rhombohedral ordered Ge0.25Si0.75 [R3m] (biaxial ε∥ = +1.6%, (0001) plane) was studied in r2SCAN meta-GGA, where its lattice parameter a equals 3.945 Å, its c equals 18.91 Å, its mass density equals 3.067 g/cm3, its mean NN distance equals 2.377 Å, its shortest Si–neighbor distance in the first coordination shell equals 2.353 Å and its longest Si bond length in the first coordination shell equals 2.413 Å. tetragonal Zn2Cu4Y [I4/mmm] (biaxial ε∥ = +1.5%, (001) plane) was studied in r2SCAN meta-GGA (remark: without LO-TO splitting), where its highest Γ-point phonon frequency equals 271 1/cm.